Computed values

compound  space group  theory  calculated lowest direct bandgap [eV]
Pb5(PO4)3Cl  P63/m  B3LYP  5.27
rock-salt LiH  -  HSE06+D3  3.88